WC predicts that a Mn_Sc center in ScNiZn₄ (Pmma) (1 in 4) has a density of states within about 0.4 eV of the Fermi level of 0.481 states/eV per atom, a spin polarisation near the Fermi level of -6.18 %, a net spin moment of the cell of 3.782 μB and a largest spin moment on one atom of 3.983 μB. GGA-PBEsol predicts that a V_Si× center (site 1 of 4) in Ti₅Nb₅Si₆ (Cm) (48-atom cell) has a density of states within about 0.4 eV of the Fermi level of 0.789 states/eV per atom. GGA-PBEsol predicts that a Ge_Sb center in YScSb₂ (R3̄m) (1 in 14) has a density of states within about 0.4 eV of the Fermi level of 0.235 states/eV per atom. r²SCAN predicts that Hf₂MoPtSi₂ (Pmn2₁) has a density of states within about 0.4 eV of the Fermi level of 0.513 states/eV per atom. r2SCAN+rVV10+SOC gives Zn substituting for In in Hf5NbIn2 (C2/m) (1 in 8) a density of states within about 0.4 eV of the Fermi level of 0.839 states/eV per atom. r2SCAN+SOC gives a V_Zr× center (site 2 of 2) in YHf₂Zr₃N₆ (P1̄) (36-atom cell) a density of states within about 0.4 eV of the Fermi level of 0.244 states/eV per atom. r2SCAN+rVV10 predicts that HfTiNbN₃ (P3m1) (remark: doubtful: the result may have an error that comes from the set-up or the analysis) has a density of states within about 0.4 eV of the Fermi level of 0.394 states/eV per atom. HSE predicts that a neutral Ba-on-La antisite in BaLaTe2 (P4/mmm) (32-atom cell) has a density of states within about 0.4 eV of the Fermi level of 0.364 states/eV per atom. HSE gives Ge substituting for Sb (4-fold site) in Ca2IrNi4Sb3 (C222) (1 in 9) a density of states within about 0.4 eV of the Fermi level of 0.605 states/eV per atom. r²SCAN predicts that Ti₄SiN₂ (Cmcm) has a density of states within about 0.4 eV of the Fermi level of 0.492 states/eV per atom. r2SCAN+SOC gives Mg₂Zn₃Ga₄ (Fmmm) a density of states within about 0.4 eV of the Fermi level of 0.319 states/eV per atom. GGA-PBEsol predicts that a Zn_Ag center (next to 5 Ag and 7 Pt) in Pt₇Ag₅ (P2/m) (1 in 10) has a density of states within about 0.4 eV of the Fermi level of 0.827 states/eV per atom. HSE06+D3(BJ) gives Pt2PdTe3Se3 (P31m) a density of states within about 0.4 eV of the Fermi level of 0.245 states/eV per atom and an energy of mixing from Pt2PdTe6 and Pt2PdSe6 in the P-31m structure of 3.695 meV/atom. r²SCAN predicts that LuTi₇Co₈ (I4/mmm) (close pair) has a density of states within about 0.4 eV of the Fermi level of 0.561 states/eV per atom, a spin polarisation near the Fermi level of 58.77 %, a net spin moment of the cell of 13.16 μB, a largest spin moment on one atom of 1.431 μB and an interaction energy of the pair (negative for attraction) of -0.187 eV. r2SCAN+rVV10 gives D024 TiPt3 (P63/mmc) a density of states within about 0.4 eV of the Fermi level of 0.493 states/eV per atom. r²SCAN gives a Ni_Zn center (next to 7 Ag, 2 Au and 3 Zn) in Au₂Ag₅Zn₄ (C2/m) (1 in 12) a density of states within about 0.4 eV of the Fermi level of 0.281 states/eV per atom. HSE03 predicts that HfZrInAl (P4mm) has a density of states within about 0.4 eV of the Fermi level of 0.575 states/eV per atom. HSE predicts that CaRhNiSi₂ (I4̄m2) has a density of states within about 0.4 eV of the Fermi level of 0.406 states/eV per atom. LDA predicts that Cr substituting for Ti (site 2 of 2) in gamma-Ti3O5 (C2/c) (1 in 12) has a density of states within about 0.4 eV of the Fermi level of 0.672 states/eV per atom, a spin polarisation near the Fermi level of -4.30 %, a net spin moment of the cell of 1.713 μB and a largest spin moment on one atom of 2.527 μB. HSE predicts that a Sn_Si center in La₃PdAl₃Si₂ (P31m) (1 in 12) has a density of states within about 0.4 eV of the Fermi level of 0.383 states/eV per atom. r2SCAN+SOC gives a Geᵢ× center in Sr₂Cu₄GeP₃ (P4̄m2) (40-atom cell) a density of states within about 0.4 eV of the Fermi level of 0.281 states/eV per atom. r²SCAN predicts that SrMg₆In₆ (C2/m) has a density of states within about 0.4 eV of the Fermi level of 0.358 states/eV per atom. vdW-DF predicts that a V_O× center (site 3 of 3) in Sc₅NO₅ (C2/m) (33-atom cell) has a density of states within about 0.4 eV of the Fermi level of 0.273 states/eV per atom. r²SCAN predicts that a Se_Pt× center (site 3 of 3) in VPt₃SSe₇ (Pm) (24-atom cell) has a density of states within about 0.4 eV of the Fermi level of 0.341 states/eV per atom, a spin polarisation near the Fermi level of 41.17 %, a net spin moment of the cell of 3.13 μB and a largest spin moment on one atom of 1.675 μB. r²SCAN predicts that a V_Ti× center (next to 6 C) in TiMoCN (P3̄m1) (32-atom cell) has a density of states within about 0.4 eV of the Fermi level of 0.335 states/eV per atom. HSE predicts that SrNb5O8 (P4/m) has a density of states within about 0.4 eV of the Fermi level of 0.123 states/eV per atom. HSE predicts that a neutral Ni vacancy in Y2RuNi (Fm-3m) (32-atom cell) has a density of states within about 0.4 eV of the Fermi level of 0.421 states/eV per atom. HSE predicts that a V_W× center (10-fold site) in NbW₂S₃Te₃ (Cm) (27-atom cell) has a density of states within about 0.4 eV of the Fermi level of 0.294 states/eV per atom. GGA-PBEsol predicts that a V_Hf× center (site 4 of 6) in Hf₆TiC₅N₂ (Cm) (42-atom cell) has a density of states within about 0.4 eV of the Fermi level of 0.276 states/eV per atom. GGA-PBEsol gives a neutral Mn vacancy in YCuMnGe2 (I-4m2) (25-atom cell) a density of states within about 0.4 eV of the Fermi level of 0.539 states/eV per atom, a spin polarisation near the Fermi level of -19.78 %, a net spin moment of the cell of 12.43 μB and a largest spin moment on one atom of 2.926 μB. EV93 gives PaP2 (P4/nmm) a density of states within about 0.4 eV of the Fermi level of 0.742 states/eV per atom. MS2 gives Zr₆Co₄AgAu (I4/mmm) (remark: doubtful: the cells may be in different spin or electronic states, so their differences needn't come from the stated change) a density of states within about 0.4 eV of the Fermi level of 1.142 states/eV per atom.